Compound	Symmetry	System	Functional	Remark	Calculated E_gap (HOMO-LUMO) [eV]
In3GaTe2Se2	P3m1	neutral Ga vacancy, 32-atom cell	PBE+D3(BJ)	doubtful: the moment doesn't fit the electron count, so bands are partly filled on this k-mesh	0.000